Within a collision-limit estimate on PBE0-D3(BJ), the gas-phase reaction In(NMe2)2(OH) → In(NMe2)2 + OH (remark: not checked against measurements) is found to have an upper-limit estimate of log10(k_∞ / s⁻¹) at T = 200 °C of -19.8, an upper-limit estimate of log10(k_∞ / s⁻¹) at T = 300 °C of -13.3 and an upper-limit estimate of log10(k_∞ / s⁻¹) at T = 400 °C of -8.7. Within a collision-limit estimate on ωB97M(2)//PBE0-D3(BJ), the gas-phase reaction Hf(OMe)4 → Hf(OMe)3 + OMe (remark: not checked against measurements) is found to have an upper-limit estimate of log10(k_∞ / s⁻¹) at T = 200 °C of -32.5, an upper-limit estimate of log10(k_∞ / s⁻¹) at T = 300 °C of -23.0 and an upper-limit estimate of log10(k_∞ / s⁻¹) at T = 400 °C of -16.4. Within a collision-limit estimate on CCSD(T)//PBE0-D3(BJ), the gas-phase reaction HfCp2(OH)2 → HfCp2(OH) + OH (remark: not checked against measurements) is found to have an upper-limit estimate of log10(k_∞ / s⁻¹) at T = 200 °C of -33.3, an upper-limit estimate of log10(k_∞ / s⁻¹) at T = 300 °C of -24.3 and an upper-limit estimate of log10(k_∞ / s⁻¹) at T = 400 °C of -17.9. the gas-phase reaction Co(C5Me5)2 → Co(C5Me5) + C5Me5 was studied in a collision-limit estimate on ωB97M(2)//PBE0-D3(BJ) (remark: not checked against measurements; far from the other functionals; a ground state's spin is unsure), where its upper-limit estimate of log10(k_∞ / s⁻¹) at T = 200 °C equals -33.8, its upper-limit estimate of log10(k_∞ / s⁻¹) at T = 300 °C equals -24.2 and its upper-limit estimate of log10(k_∞ / s⁻¹) at T = 400 °C equals -17.5. the gas-phase reaction YCl2I → YCl2 + I was studied in a collision-limit estimate on CCSD(T)//PBE0-D3(BJ) (remark: not checked against measurements), where its upper-limit estimate of log10(k_∞ / s⁻¹) at T = 200 °C equals -24.9, its upper-limit estimate of log10(k_∞ / s⁻¹) at T = 300 °C equals -17.7 and its upper-limit estimate of log10(k_∞ / s⁻¹) at T = 400 °C equals -12.6. the gas-phase reaction GeH2(SMe2) → GeH2 + Me2S was studied in a collision-limit estimate on PBE0-D3(BJ) (remark: not checked against measurements), where its upper-limit estimate of log10(k_∞ / s⁻¹) at T = 200 °C equals 5.1, its upper-limit estimate of log10(k_∞ / s⁻¹) at T = 300 °C equals 7.1 and its upper-limit estimate of log10(k_∞ / s⁻¹) at T = 400 °C equals 8.5. the gas-phase reaction SeMePh → SeMe + Ph was studied in a collision-limit estimate on ωB97M(2)//PBE0-D3(BJ) (remark: not checked against measurements), where its upper-limit estimate of log10(k_∞ / s⁻¹) at T = 200 °C equals -16.4, its upper-limit estimate of log10(k_∞ / s⁻¹) at T = 300 °C equals -10.3 and its upper-limit estimate of log10(k_∞ / s⁻¹) at T = 400 °C equals -6.0. the gas-phase reaction TiF2(OH)2 → TiF2(OH) + OH was studied in a collision-limit estimate on ωB97M(2)//PBE0-D3(BJ) (remark: not checked against measurements), where its upper-limit estimate of log10(k_∞ / s⁻¹) at T = 200 °C equals -31.1, its upper-limit estimate of log10(k_∞ / s⁻¹) at T = 300 °C equals -22.6 and its upper-limit estimate of log10(k_∞ / s⁻¹) at T = 400 °C equals -16.7. Within a collision-limit estimate on CCSD(T)//PBE0-D3(BJ), the gas-phase reaction WOCl4 → WCl4 + O (remark: not checked against measurements) is found to have an upper-limit estimate of log10(k_∞ / s⁻¹) at T = 200 °C of -47.5, an upper-limit estimate of log10(k_∞ / s⁻¹) at T = 300 °C of -36.2 and an upper-limit estimate of log10(k_∞ / s⁻¹) at T = 400 °C of -28.3. Within a collision-limit estimate on PBE0-D3(BJ), the gas-phase reaction As(vinyl)3 → As(vinyl)2 + vinyl (remark: not checked against measurements) is found to have an upper-limit estimate of log10(k_∞ / s⁻¹) at T = 200 °C of -10.9, an upper-limit estimate of log10(k_∞ / s⁻¹) at T = 300 °C of -5.7 and an upper-limit estimate of log10(k_∞ / s⁻¹) at T = 400 °C of -2.0. the gas-phase reaction MoF2(OH)3 → MoF(OH)3 + F was studied in a collision-limit estimate on r2SCAN-D4//PBE0-D3(BJ) (remark: not checked against measurements), where its upper-limit estimate of log10(k_∞ / s⁻¹) at T = 200 °C equals -33.8, its upper-limit estimate of log10(k_∞ / s⁻¹) at T = 300 °C equals -24.9 and its upper-limit estimate of log10(k_∞ / s⁻¹) at T = 400 °C equals -18.7. the gas-phase reaction Al(NH2)2(NMe2) → Al(NH2)(NMe2) + NH2 was studied in a collision-limit estimate on PBE0-D3(BJ) (remark: not checked against measurements), where its upper-limit estimate of log10(k_∞ / s⁻¹) at T = 200 °C equals -28.7, its upper-limit estimate of log10(k_∞ / s⁻¹) at T = 300 °C equals -20.6 and its upper-limit estimate of log10(k_∞ / s⁻¹) at T = 400 °C equals -14.8.